First-principles data

| Crystal | Case | Functional | Remark | Estimated asymptotic outward kinetic energy of O for an initial recoil energy of 7.963 eV [eV] | Estimated asymptotic outward kinetic energy of O for an initial recoil energy of 9.917 eV [eV] |
|---|---|---|---|---|---|
| initially bare Ge(100), with buckled dimers (p(2×2)), then modified (added O: 3.1 per nm²) | recoil ejection of O from the surface, kick along the outward normal to the O atom, which has 2 O-Ge bonds to the surface and lies 0.13 Å below the highest atom, 1.28 nm² cell at 0 K | r2SCAN molecular dynamics | not checked against measurements | 0.18 | 2.46 |